DFT-r2SCAN run on LaBiAl₂O₆ (No. 146), titanium on the bismuth site, 1/4 substitution finished: total spin moment per cell = 1 μB, maximum site-projected spin moment = 0.806 μB
r²SCAN+rVV10 run on ilmenite nickel titanium trioxide, ruthenium on the nickel site, 1/8 substitution (remark: not the ground state) finished: total spin moment per cell = 14 μB, maximum site-projected spin moment = 1.652 μB
r²SCAN+D3(BJ)-ATM run on gallium sesquitelluride (Ga₂Te₃) (No. 109), titanium on the gallium site, 1/12 substitution finished: total spin moment per cell = 1 μB, maximum site-projected spin moment = 0.937 μB
r²SCAN+rVV10 run on β-NaFeO2-type magnesium silicon nitride, cobalt on the magnesium site, 1/8 substitution finished: total spin moment per cell = 3 μB, maximum site-projected spin moment = 2.444 μB
TM run on rutile tin(IV) oxide (No. 136), chromium on the tin site, 1/8 substitution finished: total spin moment per cell = 2 μB, maximum site-projected spin moment = 1.943 μB
r²SCAN+rVV10 run on silver(I) tricyanomethanide (AgC₄N₃) (No. 46), rhodium on the silver site, with 16.7% rhodium finished: total spin moment per cell = 2 μB, maximum site-projected spin moment = 1.427 μB
DFT-HSE06 run on SrCu₃O₄ (No. 123), neutral strontium self-interstitial, supercell of 32 atoms finished: total spin moment per cell = 9.992 μB, maximum site-projected spin moment = 0.734 μB
DFT-HSE06 run on Pb₅Sn₂Se₇ (No. 71), neutral tin-on-selenium antisite defect (site 4 of 4), supercell of 28 atoms (remark: doubtful) finished: total spin moment per cell = 0.500 μB, maximum site-projected spin moment = 0.112 μB